Task: estimate the DFT-r2SCAN result for ZrSiNbN3 (space group P3m1, No. 156).
Answer: volume 10 Å³/atom